Computed values

1. (10-10) surface of α-quartz SiO2 bearing 7.6 vicinal silanols per nm², band of the bend of OH bonded to Si (one mode per cell) at the reacting site before the step O-H* + SiMe3(NMe2) → O-SiMe3* + HNMe2, 1.3 nm² cell: PBEsol (remark: not checked against measurements; rough, from few k-points) sum of the two in-plane components of the infrared intensity per cell 120 km/mol